Computed values

crystal; system; method; result
cubic rocksalt (B1) AlN with magnesium and hafnium substituting 8.33% and 8.33% of the cations, respectively; no applied stress, one SQS realization with cell contents Al₄₀Mg₄Hf₄N₄₈; r²SCAN+rVV10; "ECN of Al 5.9; mean Al bond length 2.038 Å; ECN of Hf 5.9; mean Hf bond length 2.128 Å; ECN of Mg 5.9; mean Mg bond length 2.125 Å"
Al,Ti-codoped m-HfO₂ (P21/c), 6.25% Al and 3.12% Ti per cation site, compensating V_O on 1.56% of O sites; no applied stress, one SQS realization with cell contents Hf₂₉Al₂TiO₆₃; r²SCAN+rVV10; "ECN of Al 5.2; mean Al bond length 1.923 Å; ECN of Hf 6.5; mean Hf bond length 2.115 Å; ECN of Ti 5.1; mean Ti bond length 1.960 Å"
wurtzite Al₀.₆₇Sc₀.₃₃N doped with 8.33% B on the cation sites; (0001) film, biaxial strain ε = 0%, one quasi-random cation arrangement in an Al₂₈Sc₁₆B₄N₄₈ cell; r²SCAN+rVV10; "ECN of Al 4.0; mean Al bond length 1.901 Å; ECN of Sc 4.1; mean Sc bond length 2.088 Å; ECN of B 2.9; mean B bond length 1.508 Å"
rock salt Al0.83Sc0.17N with La on 4.17% of the cation sites; stress-free, one quasi-random Al38Sc8La2N48 cell; r²SCAN+rVV10; "ECN of Al 5.5; mean Al bond length 2.040 Å; ECN of Sc 5.8; mean Sc bond length 2.178 Å; ECN of La 5.9; mean La bond length 2.343 Å"